Computed values

At the HISS level, W at the Ti position (W_Ti) in rutile TiO2 in P42/mnm (overall spin moment 1 μB when the defect charge is +1, 2 μB when it is 0) (remark: depends on the cell's size; such values missed their lab check) shows a Franck–Condon relaxation energy in charge state +1 after a vertical transition from charge state 0 of 1.12 eV, a dimensionless Huang–Rhys coupling constant S for the defect relaxing in charge state +1 from its charge 0 geometry of 17, an effective phonon energy ħΩ in charge state +1, along the +1/0 configuration coordinate of 59 meV and an effective phonon energy ħΩ in charge state 0, along the +1/0 configuration coordinate of 56 meV.